First-principles data

* Li3Mg2US6 in C2/m: HSE theoretical band gap 2.82 eV
* Cs2MnW3O12 in R-3m: r2SCAN+U nearest neighbours (W–O) 1.87 Å, nearest neighbours (Mn–O) 1.88 Å, nearest neighbours (Cs–O) 3.19 Å
* Pd2Au3Ga2 in C2/m: r²SCAN elastic constant (C46) -2.0 GPa
* Ba2NiPd3Sn4 in P-4m2, Mössbauer hyperfine parameters of 119Sn: r²SCAN mean isomer shift against CaSnO3 or SnO2 1.94 mm/s
* Ba2YS3 in C2/m: r2SCAN+rVV10 mean Bader basin volume (Ba) 27.2 Å³, mean Bader basin volume (Y) 15.8 Å³, mean Bader basin volume (S) 32.0 Å³
* SrCeTcN4 in P21/m: r²SCAN energy above hull 37 meV/atom, cohesive energy 5.41 eV/atom, density 5.35 g/cm³
* Li3Mg4Cu in P4/mmm: r²SCAN unscreened plasma energy of free electrons 6.99 eV, least unscreened plasma energy over polarisations 6.51 eV, lowest plasmon 10.58 eV, plasmonic quality −ε1/ε2 at 633 nm 1.1, sunlight absorbed by an opaque piece 22 %, daylight through a 10 nm film 29 %
* CaPd3Pt2 in P6/mmm: r²SCAN volume 18.0 Å³/atom
* BaMg2In2 in I4/mmm: r²SCAN quadrupole coupling size (Mg) 1.51 MHz, highest NQR line (Mg) 0.452 MHz, field gradient Vzz (In) 2.27 ×10²¹ V/m², field gradient's asymmetry (In) 0.00, quadrupole coupling size (In) 42.5 MHz, highest NQR line (In) 7.08 MHz
* V4Ni5 in I4/mmm: r²SCAN energy of formation -0.13 eV/atom
* C18H24FeN14O6 in R-3: r2SCAN with spin–orbit coupling r2SCAN gap with the coupling 1.53 eV
* Mn2PdZn9 in C2/m: r²SCAN electrons per atom (filled shells, Mn 3d) 5.8, band centre from the Fermi level (filled shells, Mn 3d) -3.02 eV, electrons per atom (filled shells, Pd 4d) 9.6, band centre from the Fermi level (filled shells, Pd 4d) -3.52 eV, electrons per atom (filled shells, Zn 3d) 10, band centre from the Fermi level (filled shells, Zn 3d) -7.78 eV
* Sc10Ge6C in P-31m: r²SCAN elastic constant (C11) 219 GPa, elastic constant (C12) 52.0 GPa, elastic constant (C13) 40.1 GPa, elastic constant (C33) 142 GPa, elastic constant (C44) 65.2 GPa, elastic constant (C15) 1.2 GPa
* CaGa2TeO6 in C2/c: r²SCAN hole mass (at 28° from the normal to the ab plane) 2.0 m_e, hole mass (along b) 5.5 m_e, hole mass (at 3° from [10−1]) 11 m_e
* ScTiAs2 in R-3m: r²SCAN quadrupole coupling size (Ti) 6.62 MHz, highest NQR line (Ti) 1.42 MHz, field gradient Vzz (As) -0.69 ×10²¹ V/m², field gradient's asymmetry (As) 0.00, quadrupole coupling size (As) 5.16 MHz, highest NQR line (As) 2.58 MHz
* Mg2Pd4Zn3 in C2/m: r²SCAN states at the Fermi level 0.27 per eV per atom